Simulation summary

a 5-layer stack of BN in Ab Bc Cb Bc Ca stacking, sites lettered from the bottom, anions in capitals | rev-vdW-DF2 (remark: not checked against measurements; this method probably binds layers somewhat too strongly) | E$_b$ per interface 21.24 meV/Å²